Calculations on Gd2RuC2Br (space group Amm2) with r²SCAN+rVV10 yield a density of 7.52 g/cm³, a cohesive energy of 6.07 eV/atom and a states at Fermi level of 0.26 per eV per atom.
Calculations on Ti2NiAl7 (space group No. 139) with r²SCAN yield a density of 3.85 g/cm³, an energy above competing phases of 3 meV/atom, a cohesive energy of 4.41 eV/atom and a states at Fermi level of 0.32 per eV per atom.
Calculations on NpOs2Al (space group No. 225) with r²SCAN yield a density of 16.06 g/cm³, an energy above competing phases of 117 meV/atom, a cohesive energy of 6.28 eV/atom and a states at Fermi level of 0.50 per eV per atom.
Calculations on NaCoGeO4 (space group No. 10) (treated as non-magnetic) with r²SCAN yield a density of 4.77 g/cm³ and a cohesive energy of 4.74 eV/atom.
Experiment gives K2SnO3 (Pnma) a density of 3.83 g/cm³ (X-ray density, X-ray diffraction). Calculations on K2SnO3 (space group No. 63) with r²SCAN yield a density of 3.86 g/cm³, an energy above competing phases of 7 meV/atom and a cohesive energy of 4.02 eV/atom.
Experiment gives KBr (Fm-3m) a cohesive energy of 140.8 kcal/mol (298 K). Experiment gives KBr (NaCl type, Fm-3m) a density of 2.75 g/cm³ (293 K, X-ray). With PBE, we obtain for KBr (space group P63/mmc) a density of 2.13 g/cm³ and a cohesive energy of 2.85 eV/atom.
Calculations on AgFe2O4 (space group No. 10) with r²SCAN+U yield a density of 4.95 g/cm³, an energy above competing phases of 144 meV/atom and a states at Fermi level of 0.20 per eV per atom.
Experimentally, KMgF3 (Pm-3m) has a density of 3.151 g/cm³ (perovskite, single crystal, 298 K, bulk density). Calculations on cubic perovskite KMgF3 with r²SCAN yield a density of 3.17 g/cm³, an energy above competing phases of -32 meV/atom and a cohesive energy of 4.62 eV/atom.